DFT results

When LuZn3PAs2 (P-6m2) (-0.5% uniaxial strain along [0001]) is calculated with rev-vdW-DF2, the average electron effective mass is 0.07 m0.
We ran mBJ on trigonal Zn6Te5Se (#157) and found that its average electron effective mass is 0.19 m0.
When rhombohedral GeSb2S2Te2 (#160) ((0001) biaxial strain, ε = +2%) is calculated with DFT (LDA), the average electron effective mass is 0.15 m0.
When a 2D sheet of PtTe2 (+0.75% uniaxial strain along the shortest lattice vector) is calculated with DFT-PBE (remark: doubtful), the average electron effective mass is 0.21 m0.
We ran DFT (LDA) on Pb2ZrTiO6 (Pmm2) (+3.38% shear strain between [100] and [001]) (remark: doubtful) and found that its average electron effective mass is 0.87 m0.
Measurements on unstrained SiC (phase not stated) find an electron mass of 0.6 m_e. We ran GFN1-xTB (tight binding) on 21R-SiC ((10-10) biaxial strain, ε = +0.8%) (remark: doubtful) and found that its average electron effective mass is 0.57 m0.
We ran DFT-PBEsol on orthorhombic Ba2TiSnO6 (#38) (uniaxially strained by +2.4% along [001], zero transverse strain) and found that its average electron effective mass is 0.45 m0.
When vacancy-ordered double perovskite Cs2PtCl6 is calculated with DFT-PBEsol, the average electron effective mass is 0.83 m0.
When monoclinic ordered Cd0.75Hg0.25S0.75Se0.25 (#6) (uniaxial [001] strain of +3%) is calculated with PBE+D3, the average electron effective mass is 0.08 m0.
We ran DFT (r2SCAN) on CdSc2S4 (I-4) and found that its average electron effective mass is 1.25 m0.
We ran SCAN on trigonal Ga5AlN6 (#157) and found that its average electron effective mass is 0.21 m0.
We ran LDA+U on rhombohedral K2TiWO6 (#160) and found that its average electron effective mass is 1.03 m0.
When orthorhombic AuSi2N3 (#36) ((100) biaxial strain, ε∥ = +2.4%, ε⊥ = 0) is calculated with DFT (r2SCAN), the average electron effective mass is 0.94 m0.
When monoclinic CaPbHfTiO6 (#6) is calculated with WC (remark: doubtful: the cell's symmetry or starting geometry may have kept it from a lower structure), the average electron effective mass is 0.96 m0.
We ran r2SCAN+D3(BJ) on trigonal ordered Ga0.75Al0.25Te0.125Se0.875 (#156) ((10-10) biaxial strain, ε = -0.5%) (remark: doubtful) and found that its average electron effective mass is 0.46 m0.
We ran DFT-PBE on a sheet of Bi2Te3 and found that its average electron effective mass is 0.09 m0.
When monoclinic ordered In0.4Ga0.6P0.4As0.6 (#8) is calculated with DFT-PBE, the average electron effective mass is 0.04 m0.
We ran DFT-PBEsol on Al5InAs6 (P31m) (remark: doubtful) and found that its average electron effective mass is 0.13 m0.
When Zn5SSe2Te2 (R3m) (-1.2% uniaxial strain along [11-20]) is calculated with PBE+D3(BJ) (remark: doubtful: the gap is so narrow that the bands may be inverted), the average electron effective mass is 0.08 m0.
We ran DFT-PBE on rhombohedral Mg6ZnO7 (#166) and found that its average electron effective mass is 0.42 m0.
We ran PBE+D3(BJ) on Bi3Te2Se (P3m1) (-1.6% biaxial strain in the (0001) plane) (remark: doubtful: the gap is so narrow that the bands may be inverted) and found that its average electron effective mass is 0.11 m0.
When trigonal NaAgCl2 (#156) is calculated with DFT (LDA), the average electron effective mass is 0.35 m0.
We ran DFT-PBE on trigonal Cs2NaPb3I9 (#164) and found that its average electron effective mass is 0.19 m0.
When cubic perovskite BaZrO3 (uniaxial [111] strain of +1.2%) is calculated with revPBE, the average electron effective mass is 0.51 m0.
We ran DFT (r2SCAN) on orthorhombic Ba2ScTaO6 (#25) (uniaxial [100] strain of -1.5%) (remark: doubtful) and found that its average electron effective mass is 0.68 m0.
When monoclinic ScInAl4N6 (#8) ((001) biaxial strain, ε = -3%) is calculated with DFT-PBE, the average electron effective mass is 0.33 m0.
When Al2SiO5 (Pnnm) (-1.5% biaxial strain in the (001) plane) is calculated with DFT-PBE, the average electron effective mass is 0.44 m0.
We ran DFT (r2SCAN) on trigonal HfSiO4 (#164) and found that its average electron effective mass is 0.80 m0.
We ran DFT-PBE on orthorhombic CaCO3 (#62) and found that its average electron effective mass is 1.40 m0.
We ran DFT (LDA) on Mg4SnGeSi2O12 (P1) (+1% biaxial strain in the (100) plane) and found that its average electron effective mass is 0.47 m0.
We ran DFT-PBE on Ga2AlInO6 (R3) and found that its average electron effective mass is 0.23 m0.
When Sc2SnO5 (Pnma) is calculated with DFT-PBE, the average electron effective mass is 0.61 m0.